Computed values

Crystal; Case; Method; Remark; ICOHP_avg,before of retained Ag–Ag back bonds for surface Ag that ends up bonded to 2 added Br [eV]; Mean ICOHP of the intact Ag–Ag back bonds after modification, for surface Ag bonded to 2 added Br [eV]
Ag(100) + 9.0 Br/nm² (adsorbed on the bare surface); 1.33 nm² supercell; r2SCAN+rVV10; "a rebuilt layer, which a real surface needn't reach; from a provisional projection"; -0.64; -0.58